First-principles data

At the r²SCAN level, an interstitial Cu atom in amorphous hydrogenated silicon nitride, a-SiN:H, containing 20 at.% H (E_F = E_g/2 above the VBM) (remark: not checked against measurements; the glass is a bond-switching model; the guest binds to a flaw of the glass in some cells) shows a preferred charge state of 1 e.
At the r²SCAN+rVV10 on r²SCAN geometries level, an extra Rh atom in hydrogenated amorphous silicon carbide (SiC:H) with 42% H (Fermi level at mid-gap) (remark: not checked against measurements; the glass is a bond-switching model; no lower charge was tried) shows a preferred charge state of -1 e.
At the r²SCAN+rVV10 on r²SCAN geometries level, an extra Be atom in amorphous Al2O3 (Fermi level at mid-gap) (remark: not checked against measurements; a learned potential made the glass) shows a preferred charge state of 2 e.
At the HSE06 on r²SCAN geometries level, iridium interstitial in amorphous SiO2 (E_F = E_g/2 above the VBM) (remark: not checked against measurements; a learned potential made the glass) shows a preferred charge state of 0.00 e.
According to DD-PBE0 on r²SCAN geometries, an additional Co atom in porous low-k organosilicate (SiCOH) containing two CH3 groups for every three Si (E_F = E_g/2 above the VBM) (remark: not checked against measurements; the glass is a bond-switching model; a higher charge may be more stable) has a preferred charge state of 1 e.
According to r²SCAN+rVV10 on r²SCAN geometries, aluminum interstitial in amorphous Ta3N5 (E_F = E_g/2 above the VBM) (remark: not checked against measurements; a learned potential made the glass) has a preferred charge state of 3 e.
At the r²SCAN level, an extra Rh atom in hydrogenated amorphous silicon nitride (SiN:H) with 20% H (Fermi level at mid-gap) (remark: not checked against measurements; the glass is a bond-switching model; no lower charge was tried) shows a preferred charge state of -1 e.
According to PBEsol on r²SCAN geometries, an extra Ru atom in amorphous MgSiO3 (Fermi level at mid-gap) (remark: not checked against measurements; a learned potential made the glass) has a preferred charge state of 2 e.